DFT results

RuSn2 (P4/mmm, no. 123)
functional: r2SCAN
density: 9.075 g/cm³
mean distance to the nearest neighbour: 2.779 Å
lattice constant a: 3.178 Å
lattice constant c: 6.131 Å
mean distance from the Sn site to its 5 nearest neighbours: 2.796 Å